Computed values

Task: estimate the r²SCAN ΔSCF on r²SCAN+rVV10 geometries result for a surface Zn atom (bonded to 4 O; 1.6 Å below the adsorbate-free surface's top heavy atom) beside intact adsorbed SiH(NMe2)3 on bare amorphous InGaZnO4 (coverage 0.86 per nm²) (remark: its lab check passed, but had no case like this; one small patch, and a learned potential made the glass; its calibration, in a metal, may not carry over; at best metastable, as a reacted form is lower; a bond of the surface opens).
Answer: Zn 2p3/2 BE (vs. E_vac of the adsorbate-free surface, one-point calibration to experiment) 1027.30 eV

Task: estimate the DFT (r2SCAN) result for an In atom (bonded to 6 O; 3.54 Å from the defect) at interstitial H (charge +1; as a hydroxyl; nearest metals In at 2.6 Å, In at 2.6 Å, In at 2.6 Å, In at 3.1 Å and In at 3.5 Å) in amorphous In2O3 (remark: not checked against measurements; a learned potential made the glass; without the cell's charged background, about 0.2 eV higher per unit of positive charge; with the core hole its sign may differ).
Answer: In 1s XPS binding energy shift (initial-state approximation) referenced to the mean of all In sites in the defect-free film -0.18 eV and initial-state ΔBE(In 1s) vs. the same atom without the defect -0.01 eV

Q: What does DFT (r2SCAN) give for wurtzite GaN with 33.3% Y on the cation sublattice ((0001) film at +3% biaxial strain, one quasi-random Ga32Y16N48 cell) (remark: not checked against measurements)?
A: The thickness-extensional coupling factor squared, k_t² is 13.8 %.

Q: What does detailed balance with unit sticking on rev-vdW-DF2 give for CH2CHCHCH2 adsorbed on Si-terminated tetragonal MoSi2(112) (remark: this method missed its lab check on binding energies)?
A: The log10 of the thermal desorption rate constant k_des in s⁻¹ at 200 °C is -5.1, the log10 of the thermal desorption rate constant k_des in s⁻¹ at 300 °C is -1.0 and the log10 of the thermal desorption rate constant k_des in s⁻¹ at 400 °C is 1.8.

Q: What does r²SCAN+rVV10 give for the reaction O-SiH3* + N2H4 → O-SiH2(NHNH2)* + H2 (co-reactant's ligand exchange; following O-H* + SiH3(NiPr2) → O-SiH3* + HNiPr2; the grafted Si is bonded to one O of the surface) on α-cristobalite SiO2(101) with 4.9 single silanols per nm² (1.63 nm² cell)?
A: The Bader charge of the reacting O atom at the transition state is -1.50 e, the Bader charge of the reacting Si atom at the transition state is 3.01 e and the Bader charge of the reacting N atom at the transition state is -1.07 e.

Q: What does r²SCAN-D4//ωB97X-D3(BJ) give for gaseous Hf(NMe2)3(OMe) (name: tris(dimethylamido)(methoxo)hafnium) (remark: not checked against measurements)?
A: The vertical IP is 7.01 eV and the adiabatic ionization energy is 6.64 eV.

Q: What does RPBE//rev-vdW-DF2 give for surface decomposition of Si2H6* to SiH3SiH2* + H* on the Si termination of Mo3Si(110) (remark: an adsorbate has partly split; the barrier may be too low, as DFT didn't follow the whole path)?
A: The E_a from the adsorbed reactant is 0.21 eV.

Task: estimate the r²SCAN+rVV10 result for Zn at the B position in hexagonal BN (remark: the spin is unsure).
Answer: number of unpaired electrons in the +1 charge state 2, number of unpaired electrons in the 0 charge state 1 and number of unpaired electrons in the -1 charge state 0.0

Q: What does DFT (r2SCAN) give for cerium-doped ZrO2 in the polar Pca2_1 phase, Ce on 6.25% of cation sites ((001) film at -3% biaxial strain, one quasi-random Zr30Ce2O64 cell, single domain, axis 1 the long one and 3 along the polarization as counted from fluorite) (remark: not checked against measurements)?
A: The elastic stiffness C44 is 89 GPa, the elastic stiffness C55 is 96 GPa and the elastic stiffness C66 is 144 GPa.

Q: What does DFT (r2SCAN) give for the H interstitial complexed with Si at the Hf position in monoclinic HfO2 (space group P21/c) (charge +1, C1 symmetry, local vibrational mode: the 3rd highest of 6, mainly a stretch of O-Si) (remark: its lab check passed, but had no case like this)?
A: The harmonic vibrational frequency is 950 1/cm, the harmonic frequency with the defect's ²⁸Si replaced by ³⁰Si is 939 1/cm and the ω_harm (¹⁶O→¹⁸O, one O at 1.62 Å from defect Si) is 929 1/cm.

Q: What does LAK on r²SCAN geometries give for an In atom (bonded to 5 O; 3.78 Å from the defect) at an O vacancy (charge 0; the missing O was bonded to 3 In; nearest metals In at 1.9 Å, In at 2.0 Å, In at 2.3 Å, In at 3.5 Å and In at 3.8 Å) in a-InGaZnO (In:Ga:Zn = 10:1:1) (remark: such values missed their lab check, which had only other elements; a learned potential made the glass; it may ionize in a larger cell)?
A: The ¹¹⁵In C_Q is 223 MHz.

Q: What does DFT-LDA give for wurtzite-structure BeO (stress-free, single domain) (remark: not checked against measurements)?
A: The piezoelectric charge coefficient (d33) is 1.1 pm/V, the piezoelectric charge coefficient (d31) is -0.6 pm/V, the piezoelectric charge coefficient (d15) is -0.8 pm/V and the thin-film piezoelectric coefficient d33,f along c, substrate-clamped is 0.89 pm/V.

Task: estimate the r²SCAN ΔSCF on r²SCAN+rVV10 geometries result for a Si atom (bonded to 3 H and N) of intact adsorbed trisilylamine on clean (010)-oriented NiSi surface (Pnma convention, b shorter than a and c) (coverage 0.89 per nm²) (remark: not checked against measurements; the thin slab distorts; the surface is metastable, as it has a lower form; partly dissociated, with a bond stretched by over 18%; at best metastable, as a reacted form is lower).
Answer: Si 2p3/2 core-level shift with respect to gaseous SiH3(NSi2H6) (its Si bound to 3 H and N) after addition of the adsorbate-free surface work function -1.08 eV, initial-state part of the Si 2p3/2 shift (relative to Si bonded to 3 H and N in gaseous SiH3(NSi2H6), after adding the adsorbate-free surface's work function) 1.15 eV and final-state (screening) part of the Si 2p3/2 shift (relative to Si bonded to 3 H and N in gaseous SiH3(NSi2H6), after adding the adsorbate-free surface's work function) -2.23 eV

Task: estimate the r²SCAN+rVV10//rev-vdW-DF2 result for CH2CH(CH2)OH on Ir(111) (remark: the same calculation in rev-vdW-DF2 missed its lab check).
Answer: formation energy w.r.t. CH4(g) + H2O(g) + H2(g) 1.74 eV

Q: What does hybrid DFT (HSE06) give for C at the O position in sapphire (Al2O3) (remark: a further charge may be stable)?
A: The upper limit of the stable charge-state range is 4 e and the lower end of the stable charge-state range is -2 e.

Task: estimate the one-shot HSE06 on r²SCAN+rVV10 orbitals and geometries result for a substrate-free Hf0.5Zr0.5O2 film 6 cation layers thick, cut parallel to the (100) plane of the monoclinic P21/c crystal (Hf and Zr in alternate planes, with 2 × (O replaced by NH) on each face per 27 Å² cell) (remark: not checked against measurements; sensitive to the arrangement of H).
Answer: ionisation potential shift relative to the clean slab (measured from the bulk valence band maximum, averaged over the two faces) -1.68 eV